DFT results

We ran GGA-PBEsol on MnPdPt2O6 (Cmmm) (remark: not the ground state) and found that its formation energy referenced to the Cmmm phases of MnPt3O6 and MnPd3O6 is -20.06 meV atom⁻¹, its Poisson's ratio (Voigt–Reuss–Hill average) is 0.363, its longitudinal wave velocity of the polycrystalline aggregate is 5.578 km/s, its v_t (polycrystal) is 2.588 km/s and its Debye temperature from elastic wave velocities is 387.9 K.